Computed values

With r²SCAN, we obtain for ScNiRuZn (space group Pmmm) a formation energy of -0.38 eV/atom.
With r²SCAN, we obtain for ErPdIn (space group P-62m) a formation energy of -0.91 eV/atom.
With r2SCAN+rVV10, we obtain for LaSe2 (lanthanum diselenide) (space group P4bm) a formation energy of -2.04 eV/atom.
Calculations on Li3Pt2As (space group I41/amd) with r²SCAN yield a formation energy of -0.73 eV/atom.
With r2SCAN+rVV10, we obtain for Tl3TmSc2Te6 (space group C2/m) a formation energy of -1.12 eV/atom.
With r²SCAN, we obtain for La6CoRhIr2 (space group R3) a formation energy of -0.51 eV/atom.
With r²SCAN, we obtain for MgFePt6 (space group P4/mmm) a formation energy of -0.47 eV/atom.
Calculations on SrSbF (space group P21/m) with r2SCAN+rVV10 yield a formation energy of -2.48 eV/atom.
Calculations on Sc4Ni2RhZn (space group R-3m) with r²SCAN yield a formation energy of -0.59 eV/atom.
With r²SCAN, we obtain for Fe2Ni3Zn (space group P4/mmm) a formation energy of -0.14 eV/atom.
Calculations on Sc8SiAs3Te4 (space group R-3m) with r²SCAN yield a formation energy of -1.41 eV/atom.
With r²SCAN, we obtain for Nb2CrFe (space group Fm-3m) a formation energy of 0.12 eV/atom.
With r²SCAN, we obtain for TiNi4As2 (space group P42/mnm) a formation energy of -0.43 eV/atom.
Calculations on Zr5Nb (space group P-62m) with r²SCAN yield a formation energy of 0.11 eV/atom.
Calculations on La2Pd3InGa4 (space group P-4m2) with r²SCAN yield a formation energy of -0.81 eV/atom.
With r2SCAN+rVV10, we obtain for Cs3Sm3NpS8 (space group R-3m) a formation energy of -2.10 eV/atom.
With r²SCAN, we obtain for Ba2SnRuO6 (space group Fm-3m) a formation energy of -2.19 eV/atom.
Calculations on C7H3BrFNO3 (space group P21) with r2SCAN+rVV10 yield a formation energy of -0.22 eV/atom.
With r²SCAN, we obtain for Ca5Sn3H (space group I4/mcm) a formation energy of -0.77 eV/atom.
With r²SCAN, we obtain for V2Co9Pd (space group P4/mmm) a formation energy of 0.03 eV/atom.
With r²SCAN, we obtain for Ag3Au3In (space group P63/m) a formation energy of -0.08 eV/atom.
Calculations on Fe2ScF9 (space group P-3m1) with r2SCAN+U yield a formation energy of -3.17 eV/atom.
Calculations on K3UNb2O9 (space group P-3m1) with r2SCAN+U yield a formation energy of -2.95 eV/atom.
With r²SCAN, we obtain for YZrNbN3 (space group P21/m) a formation energy of -1.72 eV/atom.
Calculations on VWC (space group P3m1) with r²SCAN yield a formation energy of -0.33 eV/atom.
With r²SCAN, we obtain for Ag5AuZn6 (space group Cmmm) a formation energy of -0.07 eV/atom.
With r2SCAN+rVV10, we obtain for Pu2Br4Cl (space group R-3m) a formation energy of -1.98 eV/atom.
Calculations on BaLa2Mg (space group P4mm) with r²SCAN yield a formation energy of 0.01 eV/atom.
With r2SCAN+U+rVV10, we obtain for RbPbCuCl5 (space group C2/c) a formation energy of -1.30 eV/atom.
With r2SCAN+rVV10, we obtain for K2Mn3Te4 (space group Ibam) a formation energy of -0.89 eV/atom.
Calculations on SrCaGeS4 (space group P21/m) with r²SCAN yield a formation energy of -1.60 eV/atom.
Calculations on HfCoRhAl (space group F-43m) with r²SCAN yield a formation energy of -0.82 eV/atom.